monoclinic NbPtSe$_{2}$Te$_{2}$ (P2/m, no. 10) / r2SCAN+rVV10 (remark: doubtful: it includes the strain energy of another functional's geometry) / formation enthalpy -0.4 eV atom⁻¹
trigonal Au$_{2}$AgIn$_{2}$ (P3m1, no. 156), +3% (0001) biaxial strain / PBE+D3(BJ) / E$_{strain}$ 9.276 meV/atom / average of the two in-plane principal stresses (tension taken as positive) 1.817 GPa
ZrWO5 (I4mm) / DFT-PBE / electron effective mass m* 0.43 m_e
rhombohedral WCuAl$_{10}$ (R$\bar{3}$, no. 148) / EAM (force field) (remark: without LO-TO splitting) / top zone-centre optical mode 294 1/cm